Calculated properties

compound	symmetry	method	remark	result
YLuAl2O6	I-42m	DFT-PBEsol	without LO-TO splitting	ω_max(Γ) 792 cm^-1
Ir1 Pd1 Si2	Pmn21	r2SCAN+rVV10	-	DOS within ~0.2 eV of EF 0.160 states/eV per atom
TaNbC2	R-3m	DFT-PBEsol	-	atomic volume 11.0 Å^3/atom
Fe4 Mn1 V1	P-6m2	MACE-MPA-0 (machine-learned potential)	-	minimum optical phonon frequency ω_min at the Γ point (imaginary modes negative) 39.42 cm^-1